Simulation summary

According to HSE06-D3(BJ)//r2SCAN+rVV10, the reaction [C2F3O2]* + MoCl5 → Cl* + [C2F3O2]MoCl4 at a full inhibitor layer of CF3COOH (bound by CF3COOH + OH* → C2O2F3* + H2O; 3.4 per nm²), less one molecule per cell, on amorphous SiO<sub>2</sub> with 4.1×10¹⁴ OH/cm² (surface cell area 1.45 nm²) (remark: not checked against measurements; one patch of a glass that a learned potential made; the slab has a lower form) has a ΔE‡ relative to the separated reactants of 1.38 eV, an energy barrier with respect to the adsorbed state of 2.15 eV, a reaction energy to the adsorbed products, relative to the separated reactants of -0.14 eV and a reaction energy from the separated reactants to the separated products of 0.22 eV. According to DFT-HSE06, a substitutional lithium impurity at the zinc site (LiZn) in InGaZnO<sub>4</sub> [P2/m] (Ga and Zn ordered in rows, charge 0, spin 1/2, about C1 symmetry, nucleus: Ga with 5 O at 1.87 to 2.12 Å, 1.91 Å from the atom with the most spin) has a Voronoi atomic spin population ρ of -0.011 electrons, a spin-up minus spin-down s occupation in the atom's PAW sphere of -0.005 electrons and an atomic p spin population ρ<sub>p</sub> (PAW sphere) of -0.010 electrons.